| compound | symmetry | case | functional | remark | result |
|---|---|---|---|---|---|
| NbHfSi | P3m1 | constrained to the HfMoSi lattice | revPBE | - | near-Fermi-level density of states (DOS, window half-width ≈ 0.2 eV) 0.573 states/eV per atom; average vF 4.790 10⁵ m/s |
| rutile-type OsO2 | - | - | DFT-PBE | doubtful | near-Fermi-level density of states (DOS, window half-width ≈ 0.2 eV) 0.502 states/eV per atom |